Simulation summary

formula, symmetry, system, functional, computed minimum direct energy gap [eV]
lithium selenide (Li2Se), Fm-3m, in the Li2S lattice, PBE0, 5.946